Calculated properties

A Hf substitutional on In in rhombohedral ZnInGaO<sub>4</sub> (R3m) (ordered approximant, net defect charge +1 e) was studied in DFT (r2SCAN), where its interatomic separation r(Hf-O) for the 6 O atoms closest to Hf equals 2.10 Å and its Hf–O bond-stretching force constant (6 nearest O neighbours) equals 4.9 eV/Å².
Within DFT (r2SCAN), Hf on Mg's site in MgO (Fm-3m) (charge +2) is found to have an interatomic separation r(Hf-O) for the 6 O atoms closest to Hf of 2.07 Å and a Hf–O bond-stretching force constant (6 nearest O neighbours) of 7.4 eV/Å².